{"compound": "cubic N2 P1 Tl1", "space_group": "Fd-3m", "method": "GAM", "bulk elastic modulus [GPa]": 178}